r2SCAN+rVV10 gives Br8Cd2GeSn [P-1] a formation energy from the elements of -1.05 eV atom⁻¹.
DFT-PBEsol predicts that Rb2MnSnS4 [I-42m] has a formation energy from the elements of -0.82 eV atom⁻¹.